First-principles data

Within r2SCAN meta-GGA, tetragonal Ta5Nb3Mn4In4 intermetallic (I4mm) (at 7.5 gigapascals) is found to have a reflectance at 589 nm of 58.51 %, a refractive index at 589 nm of 4.499, an extinction coefficient at 589 nm of 3.624, a refractive index at 193 nm of 1.381 and an extinction coefficient at 193 nm of 2.759. tetragonal Pt4NiCu5 intermetallic (P4/mmm) (biaxially strained by +2% in the (001) plane) was studied in r2SCAN meta-GGA, where its reflectance at 589 nm equals 61.08 %, its refractive index at 589 nm equals 2.295, its refractive index at 193 nm equals 1.378 and its extinction coefficient at 193 nm equals 1.607. Within r2SCAN meta-GGA, hexagonal Ni8AgAu3 intermetallic (P-6m2) is found to have a reflectance at 589 nm of 64.91 %, a refractive index at 589 nm of 2.221, an extinction coefficient at 589 nm of 3.865, a refractive index at 193 nm of 1.325 and an extinction coefficient at 193 nm of 1.526. Within AM05, face-centered cubic Au (biaxially strained by +1.5% in the (111) plane) is found to have a reflectance at 589 nm of 53.77 %, a refractive index at 589 nm of 1.352, an extinction coefficient at 589 nm of 2.483, a refractive index at 193 nm of 1.842 and an extinction coefficient at 193 nm of 1.471. When unstrained Au (Fm-3m) is measured, the refractive index is 0.23 (at 600 nm). Within r2SCAN meta-GGA, orthorhombic Pb4Ge3Sn (Cmm2) is found to have a reflectance at 589 nm of 42.03 %, a refractive index at 589 nm of 3.672, an extinction coefficient at 589 nm of 1.874, a refractive index at 193 nm of 0.730 and an extinction coefficient at 193 nm of 1.927. tetragonal PrMo2Si2C (P4/mmm) (biaxially strained by -0.75% in the (001) plane) was studied in r2SCAN meta-GGA, where its reflectance at 589 nm equals 52.43 %, its refractive index at 589 nm equals 3.154, its extinction coefficient at 589 nm equals 3.044, its refractive index at 193 nm equals 1.861 and its extinction coefficient at 193 nm equals 2.320. tetragonal tungsten chromium oxide (W3CrO12) (I4mm) (using the W3MoO12 cell parameters) was studied in r2SCAN meta-GGA, where its reflectance at 589 nm equals 27.93 %, its refractive index at 589 nm equals 2.671, its refractive index at 193 nm equals 1.027 and its extinction coefficient at 193 nm equals 1.563. tetragonal Ta2MoWCo8 intermetallic (P-4m2) was studied in r2SCAN meta-GGA (remark: doubtful: two programs disagree under PBEsol), where its reflectance at 589 nm equals 62.58 %, its extinction coefficient at 589 nm equals 3.845 and its extinction coefficient at 193 nm equals 2.506. tetragonal NbWMo6 intermetallic (P4/mmm) was studied in DFT (PBEsol), where its reflectance at 589 nm equals 59.58 %, its refractive index at 589 nm equals 4.093 and its refractive index at 193 nm equals 0.813. trigonal SrPbZn2O2S2 (P3m1) (+2.4% [11-20] uniaxial strain) was studied in HSE06+BSE, where its reflectance at 589 nm equals 20.65 % and its refractive index at 589 nm equals 2.666. orthorhombic V4AlGa intermetallic (Cmmm) was studied in OFR2, where its reflectance at 589 nm equals 52.49 %, its refractive index at 589 nm equals 4.016, its extinction coefficient at 589 nm equals 2.942, its refractive index at 193 nm equals 1.702 and its extinction coefficient at 193 nm equals 2.225. Within DFT (PBEsol), hexagonal zirconium ruthenium silicide (ZrRuSi) (P-62m) is found to have a reflectance at 589 nm of 56.16 %, a refractive index at 589 nm of 4.187, an extinction coefficient at 589 nm of 3.361, a refractive index at 193 nm of 1.972 and an extinction coefficient at 193 nm of 1.846. Within HSE06+BSE, monoclinic CaGe2O5 (at 12 gigapascals) is found to have a reflectance at 589 nm of 10.29 % and a refractive index at 589 nm of 1.944. Within r2SCAN meta-GGA, cubic CrRuFeAl intermetallic (F-43m) is found to have a reflectance at 589 nm of 61.88 %, a refractive index at 589 nm of 4.080 and a refractive index at 193 nm of 1.315. trigonal NbTi2Si3C6 (P3m1) was studied in r2SCAN+rVV10, where its reflectance at 589 nm equals 37.18 %, its refractive index at 589 nm equals 3.903, its extinction coefficient at 589 nm equals 0.901, its refractive index at 193 nm equals 1.730 and its extinction coefficient at 193 nm equals 1.776. In5C3N (P63mc) was studied in r2SCAN meta-GGA, where its reflectance at 589 nm equals 34.50 %, its refractive index at 589 nm equals 3.716, its extinction coefficient at 589 nm equals 0.675, its refractive index at 193 nm equals 1.911 and its extinction coefficient at 193 nm equals 1.887.